Simulation summary

| Formula | Space group | Case | Theory | Remark | Result | experiment |
|---|---|---|---|---|---|---|
| Mg₂Ti₃O₈(100) surface | No. 12 | 14.6 Å thick layer | PBE+U | doubtful: it includes the strain energy of another functional's geometry | surface energy 0.87 J/m2 | - |
| NaTl-type LiZn | Fd-3m | (111) surface, 10.5 Å film | PET-OMAD-S (machine-learned potential) | - | surface energy 0.75 J/m2 | - |
| Nb₄CoSi(101) surface | No. 124 | 7.7 Å thick layer | DFT (PBEsol) | - | surface energy 2.71 J/m2 | - |
| Ir₂PtAl₄ | No. 12 | - | DFT (PBE) | - | volume per atom 17.6 A^3/atom | - |
| Ta3VO10 | Pm | N substituting for O (site 2 of 10), 5% N | DFT (r2SCAN) | doubtful | max. atomic spin moment ms 0.610 μB | - |
| InS | P63/mmc | sheet, 2 layers | PBEsol+D3(BJ) | - | calculated E_gap 1.34 eV | bulk InS (orthorhombic, Pnnm): band gap = 1.9 eV |
| Hf₃Se₅S | No. 157 | - | revPBE | doubtful: it includes the strain energy of another functional's geometry | ΔE_mix vs. P3̄m1 HfSe₂ and P3̄m1 HfS₂ -0.372 meV atom⁻¹ | - |
| SnPbSi4Ge6 | C222 | - | DFT (PBEsol) | doubtful: it includes the strain energy of another functional's geometry | ΔE_mix vs. I4̄m2 SnSi₂Ge₃ and I4̄m2 PbSi₂Ge₃ 0.916 meV atom⁻¹ | - |
| ordered In₀.₄Ga₀.₄Al₀.₂Sb(112̄0) surface | No. 160 | 6.8 Å thick layer | BLYP | doubtful: it includes the strain energy of another functional's geometry | surface energy 0.30 J/m2 | - |
| stishovite (silica) | No. 136 | (001) facet, 5.4 Å thick layer | DFT (PBE) | - | electron affinity (EA) 3.69 eV | SiO2 (amorphous): electron affinity = 0.9 eV (298 K) |
| MoAl₅ | No. 182 | neutral vacancy on the aluminum sublattice (VAl) (site 3 of 3), 36-atom supercell | DFT (r2SCAN) | - | density of states N(E) averaged over approximately EF ± 0.4 eV 0.268 states/eV per atom | - |
| ordered Sn₀.₂₅Ge₀.₇₅O₂ | No. 3 | - | DFT (PBE) | doubtful: it includes the strain energy of another functional's geometry | formation energy -1.52 eV atom⁻¹ | - |
| ordered Al₀.₇₅Ga₀.₂₅As | No. 221 | - | DFT (PBEsol) | - | compression modulus 87 GPa | - |
| ordered In₀.₂Ga₀.₈As | No. 82 | - | DFT (PBEsol) | - | volume per atom 23.7 A^3/atom | - |
| ordered Sn₀.₂Ge₀.₈Se₀.₂Te₀.₈ | No. 160 | - | HSE03 | - | calculated E_gap 0.65 eV | - |
| PtAuSn8 | C222 | - | DFT (PBEsol) | doubtful | density of states N(E) averaged over approximately EF ± 0.4 eV 0.418 states/eV per atom | - |
| ordered Al₀.₈Ga₀.₂N | No. 166 | - | DFT (PBEsol) | - | calculated largest energy gap near the Fermi level 3.176 eV; calculated energy gap between occupied and unoccupied states 3.176 eV | - |
| yttrium phosphate | - | (100) film, approximately 10 Å thick, with Se on the outermost O sites | DFT (PBEsol) | - | average nearest-neighbor distance 1.743 Å; vertical distance between the top and bottom atoms 10.81 Å; substituent–host nearest-neighbor distance in the film 2.141 Å | - |
| Mn₃Sn(0001) surface | No. 194 | 8.6 Å thick layer | DFT (LDA) | - | work function Φ 4.51 eV | - |
| hcp yttrium(101̄1) surface | - | 8.2 Å thick layer | MEAM (force field) | - | surface energy 1.73 J/m2 | - |
| phosphorus | No. 64 | substitutional arsenic (AsP), on 1 of 24 sublattice sites | PBE+D3(BJ) | - | density of states N(E) averaged over approximately EF ± 0.4 eV 0.075 states/eV per atom | - |
| ordered AlP₀.₂₅As₀.₅Sb₀.₂₅(112̄0) surface | No. 156 | 8.2 Å thick layer | DFT (PBE) | - | calculated E_gap 1.36 eV | - |
| Al2PSb | R3m | (11-20) surface, 10.3 Å film | PET-OMAD-S+D3(BJ) (machine-learned potential) | - | surface energy 0.89 J/m2 | - |
| Zn₂Mn₃O₈ | No. 186 | neutral vacancy on the oxygen sublattice (VO) (next to 3 Mn and 1 Zn), 26-atom supercell | DFT (PBE) | - | avg. 1NN radial relaxation around the defect (+ outward, − inward) 0.169 Å; greatest distance moved by any host atom 0.492 Å | - |